## scandium hafnium silicide (ScHf₂Si₂) (space group P4/mbm)
TM results
electronic density of states near the Fermi level (within about 0.2 eV): 0.949 states/eV per atom

## CrRu2 (space group C2/m)
BEEF-vdW results
electronic density of states near the Fermi level (within about 0.2 eV): 1.058 states/eV per atom

## Rh-Co-Ni compound RhCo₂Ni (space group I4/mmm), (1 0 0)-oriented surface, 3.6 Å thin film
r²SCAN results
remark: doubtful: two programs disagree under PBEsol
electronic density of states near the Fermi level (within about 0.2 eV): 0.784 states/eV per atom

## Zr-Mn-Pt compound ZrMnPt₂ (space group I4/mmm), (1 0 0)-oriented surface, 12.0 Å thin film
GGA-PBEsol results
electronic density of states near the Fermi level (within about 0.2 eV): 0.847 states/eV per atom
spin polarization near the Fermi level: -33.04 %
highest spin moment of any atom: 4.191 Bohr magnetons

## tin bismuth selenide (Sn₅BiSe₆) (space group C2/m), (0 1 0)-oriented surface, 12.4 Å thin film
HSE12 results
electronic density of states near the Fermi level (within about 0.2 eV): 0.233 states/eV per atom

## HfZr₄C₄N (space group I4/mmm)
optB88-vdW results
electronic density of states near the Fermi level (within about 0.2 eV): 0.163 states/eV per atom

## copper gold telluride (CuAu₂Te₄) (space group C2/m), (0 0 1)-oriented surface, 12.1 Å thin film
GGA-PBEsol results
electronic density of states near the Fermi level (within about 0.2 eV): 0.508 states/eV per atom

## Y2SiS (space group I41/amd)
GGA-PBEsol results
electronic density of states near the Fermi level (within about 0.2 eV): 0.247 states/eV per atom

## SrLaGa2 (space group P21/m), (010) surface, 10.8 Å film
r²SCAN results
electronic density of states near the Fermi level (within about 0.2 eV): 0.848 states/eV per atom

## Ca-Mg-Ga-Al compound CaMgGa₂Al (space group I4̄m2), (1 0 0)-oriented surface, 4.2 Å thin film
GGA-PBEsol results
electronic density of states near the Fermi level (within about 0.2 eV): 0.464 states/eV per atom

## Au-Zn-Al compound Au₅Zn₄Al (space group P4/mmm), (1 1 0)-oriented surface, 6.7 Å thin film
HSE results
remark: doubtful
electronic density of states near the Fermi level (within about 0.2 eV): 0.261 states/eV per atom

## lanthanum yttrium nickel germanide (LaYNi₂Ge₄) (space group Amm2), (1 1 0)-oriented surface, 4.4 Å thin film
HSE results
electronic density of states near the Fermi level (within about 0.2 eV): 0.321 states/eV per atom